crystal & symmetry & theory & remark & formation energy referenced to the C2/m phases of Sc₂Ti₄O₁₁ and Sb₂Ti₄O₁₁ [meV/atom] \\
\hline
ScSbTi₄O₁₁ & Cm & LDA+U & doubtful: it includes the strain energy of another functional's geometry & 10.78 \\